Calculated properties

formula & space group & theory & remark & result \\
\hline
Pt2HfP2 & P-3m1 & PET-OMat-S (machine-learned potential) & - & elastic constant C11 226.2 GPa; elastic constant C12 184.8 GPa; elastic constant C13 99.85 GPa; elastic constant C33 209.4 GPa; elastic constant C44 -25.56 GPa \\
TaSTe & F-43m & DFT-r2SCAN & doubtful: the cell is unstable against strain in DFT & elastic constant C11 14.09 GPa; elastic constant C12 68.44 GPa; elastic constant C44 -13.96 GPa \\
Pt2NiCo4Ru & R-3m & PET-OMat-S (machine-learned potential) & - & elastic constant C11 288.3 GPa; elastic constant C12 163.7 GPa; elastic constant C13 101.9 GPa; elastic constant C33 352.3 GPa; elastic constant C44 3.74 GPa \\
AuAl & P213 & EAM (force field) & doubtful: the cell is unstable against strain in DFT & elastic constant C11 25.43 GPa; elastic constant C12 119.0 GPa; elastic constant C44 3.43 GPa \\